Computed values

Er3Co11C4 (No. 191) / PBE / volume 11.4 Å³/atom
HfSi5C4Ge2 (No. 25) / PET-OMat-S (machine-learned potential) (remark: without LO-TO splitting) / top optical phonon 720 cm-1
PbZn5S6 (No. 156) / PBEsol / density 4.777 g/cm³ / mean distance to the nearest neighbour 2.356 Å / lattice constant a 3.823 Å / lattice constant c 19.95 Å / mean distance from the Pb site to its 4 nearest neighbours 2.788 Å
AgCu2Al3 (P2/m) / LDA / volume 13.8 Å³/atom
PdNi (P-6m2), +2.25% biaxial strain in the (10-10) plane, other dimensions held / SCAN (remark: doubtful: the cells may be in different spin or electronic states, so their differences needn't come from the stated change) / density of states within about 0.2 eV of the Fermi level 1.947 states/eV per atom / mean Fermi velocity 2.195 10⁵ m/s / spin polarisation near the Fermi level -86.12 % / largest spin moment on one atom 0.956 μB
KAgO2 (No. 63) / PET-MAD-S 1.6+D3(BJ) (machine-learned potential) (remark: doubtful: it relaxed to a cell whose proportions differ from the given one's by over 8%) / volume 17.7 Å³/atom
PtNi3Si4 (No. 26) / PBE+rVV10L / density of states within about 0.4 eV of the Fermi level 0.294 states/eV per atom
BN (No. 216), biaxially strained by -2% in the (001) plane / PBE / static permittivity 6.8; vs experimental value: unstrained BN (zincblende, F-43m): static permittivity = 7.1
PtNi3 (No. 12), uniaxial strain ε = +1% along [001] / PBE / lattice constant a 8.955 Å / lattice constant b 5.148 Å / lattice constant c 4.512 Å / density 12.56 g/cm³ / mean distance to the nearest neighbour 2.535 Å / shortest distance from Ni to its first shell of neighbours 2.526 Å
Ti2MoWCN (Imm2), +1.5% biaxial strain in the (001) plane, other dimensions held / PBE / mean distance to the nearest neighbour 2.039 Å / shortest distance from C to its first shell of neighbours 2.054 Å / longest distance from C to its first shell of neighbours 2.172 Å
ScGe2SbS5 (No. 156) / rev-vdW-DF2 / hole mass (harmonic mean over directions) 1.258 m_e
IrCuAl2 (No. 123) / PBEsol (remark: without LO-TO splitting) / top optical phonon 398 cm-1
PtCoGe (F-43m) / PBEsol / density of states within about 0.2 eV of the Fermi level 0.566 states/eV per atom / mean Fermi velocity 5.018 10⁵ m/s / Drude plasma energy (mean over directions) 5.383 eV / resistivity times mean free path, ρλ (mean over directions) 9.653 10⁻¹⁶ Ω m²
Be2SnSe6O, sheet / PBE / energy of formation -0.32 eV/atom
Fe3Co2Ni (No. 123), uniaxial strain ε = +2% along [001] / LDA / lattice constant a 2.784 Å / lattice constant c 8.193 Å / density 9.001 g/cm³ / mean distance to the nearest neighbour 2.390 Å / shortest distance from Fe to its first shell of neighbours 2.385 Å / longest distance from Fe to its first shell of neighbours 2.784 Å
TiAuAg2 (P4/mmm) / PBEsol / density 11.38 g/cm³ / mean distance to the nearest neighbour 2.801 Å / lattice constant a 3.366 Å / lattice constant c 5.930 Å / mean distance from the Ag site to its 14 nearest neighbours 2.988 Å